Calculated properties

NbAlCa2O6 (space group I4/m) by DFT-HSE06 → calculated minimum direct energy gap 4.92 eV, calculated band gap with SOC 4.86 eV
ScCe2Cs3Te6 (space group C2/m) by r²SCAN+rVV10 → calculated minimum direct energy gap 0.93 eV, calculated band gap with SOC 0.87 eV
C3H5CuIN3S (space group P21/c) by DFT-HSE06 → calculated minimum direct energy gap 3.76 eV, calculated band gap with SOC 3.67 eV, calculated Eg^dir (with SOC) 3.70 eV
Sn2MgPbBr8 (space group P2/m) by DFT-HSE06 → calculated minimum direct energy gap 3.20 eV, calculated band gap with SOC 2.70 eV, calculated Eg^dir (with SOC) 2.72 eV
Y2SCl4 (space group C2/c) by DFT-HSE06 → calculated minimum direct energy gap 4.59 eV, calculated band gap with SOC 4.58 eV
CuSrTeO6 (space group P312) by DFT-r2SCAN → calculated minimum direct energy gap 0.59 eV, calculated band gap with SOC 0.49 eV
C15H15O2RuS (space group P-1) by DFT-HSE06 → calculated minimum direct energy gap 3.24 eV, calculated band gap with SOC 3.18 eV
CoFeP2O8 (space group P21/m) by DFT-HSE06 → calculated minimum direct energy gap 2.83 eV
Li3AgN4O12 (space group R32) by DFT-HSE06 → calculated minimum direct energy gap 4.13 eV, calculated band gap with SOC 4.02 eV
CrMg2BiO6 (space group Cmcm) by DFT-HSE06 → calculated minimum direct energy gap 1.90 eV, calculated band gap with SOC 1.87 eV
rubidium hexafluorocobaltate(III) (space group P-1) by DFT-HSE06 → calculated minimum direct energy gap 4.23 eV
OsCsHBr6 (space group P-1) by r²SCAN+rVV10 → calculated minimum direct energy gap 0.48 eV, calculated band gap with SOC 0.41 eV
Rb3GePSe7 (space group P-1) by DFT-HSE06 → calculated minimum direct energy gap 2.50 eV, calculated band gap with SOC 2.48 eV
Bi2SmRb3Te6 (space group C2/m) by DFT-HSE06 (remark: 4f levels left out) → calculated minimum direct energy gap 2.45 eV
InBiBa2S5 (space group Cmc21) by DFT-HSE06 → calculated minimum direct energy gap 2.76 eV, calculated band gap with SOC 2.05 eV, calculated Eg^dir (with SOC) 2.49 eV; vs lab value: band gap = 1.55 eV
Eu(BH4)3 (space group Fm-3c) by DFT-HSE06 → calculated minimum direct energy gap 2.68 eV
KCmGeS4 (space group P21) by r²SCAN+rVV10 → calculated minimum direct energy gap 2.82 eV
MgZrN2 (space group R-3m) by GW (G0W0 from r²SCAN) → calculated minimum direct energy gap 3.22 eV, QP weight at the VBM 0.76, CBM quasiparticle weight Z 0.80, calculated band gap with SOC 2.13 eV, calculated Eg^dir (with SOC) 3.19 eV
AgLiCsCl3 (space group Cmcm) by DFT-HSE06 → calculated minimum direct energy gap 4.28 eV, calculated band gap with SOC 4.26 eV
CoKCs2F6 (space group Immm) by DFT-HSE06 → calculated minimum direct energy gap 4.16 eV
V3CrS6 (space group P1) by DFT-HSE06 → calculated minimum direct energy gap 0.80 eV
CdICl (space group P21/m) by DFT-HSE06 → calculated minimum direct energy gap 3.51 eV, calculated band gap with SOC 3.25 eV, calculated Eg^dir (with SOC) 3.32 eV
Sr4N2Cl5 (space group Immm) by r²SCAN+rVV10 → calculated minimum direct energy gap 0.71 eV
C5H8N2S (space group Cmcm) by DFT-HSE06 → calculated minimum direct energy gap 4.13 eV, calculated band gap with SOC 4.13 eV
Co3NiTlO8 (space group C2/m) by DFT-HSE06 → calculated minimum direct energy gap 1.47 eV, calculated band gap with SOC 1.26 eV
Rb4In2S5 (space group P-1) by DFT-HSE06 → calculated minimum direct energy gap 3.15 eV, calculated band gap with SOC 3.15 eV
Tc2CoBa3O9 (space group C2/m) by DFT-HSE06 → calculated minimum direct energy gap 1.25 eV
Cs2MoBr5Cl (space group Fmm2) by DFT-HSE06 → calculated minimum direct energy gap 1.32 eV
C14H20N2S2 (space group P-1) by DFT-HSE06 → calculated minimum direct energy gap 4.19 eV, calculated band gap with SOC 4.07 eV
Rb2Pu3RuO12 (space group P2) by DFT-HSE06 → calculated minimum direct energy gap 1.89 eV
Os2NBr8 (space group C2/m) by DFT-HSE06 → calculated minimum direct energy gap 0.86 eV
TlGeCl2F (space group P21/m) by DFT-HSE06 → calculated minimum direct energy gap 4.03 eV, calculated band gap with SOC 3.87 eV, calculated Eg^dir (with SOC) 3.89 eV